DFT results

formula & case & theory & remark & desorption energy of the etching product [eV] \\
\hline
α-AlF$_{3}$ (11$\bar{2}$0) & reaction Al(hfac)3* → Al vacancy + Al(hfac)3(g) at a top Al atom (originally bonded to 5 F), 1.39 nm² cell & r2SCAN+rVV10 & not checked against measurements; a state may be metastable & 3.62 \\
F-terminated α-Al$_{2}$O$_{3}$(0001) (15.3 F/nm²) & reaction Al(CH3COO)* + 2 F* → Al vacancy + AlF2(CH3COO)(g) at a top Al atom (originally bonded to 3 O and 3 F), 1.37 nm² cell & HSE06-D3(BJ)//r2SCAN+rVV10 & not checked against measurements & 3.51 \\
fluorinated m-HfO$_{2}$($\bar{1}$11) with 18.3 F/nm² & reaction Hf(acac)* + 3 F* → Hf vacancy + HfF3(acac)(g) at a top Hf atom (originally bonded to already come out onto the surface, 6.3 Å from its site, and has 6 F), in a rebuilt form of the surface, 1.31 nm² cell & ωB97M-V//r2SCAN+rVV10 & not checked against measurements; the surface has many rebuilt forms, and lower ones may exist; the surface is metastable, as it has a lower form & 3.65 \\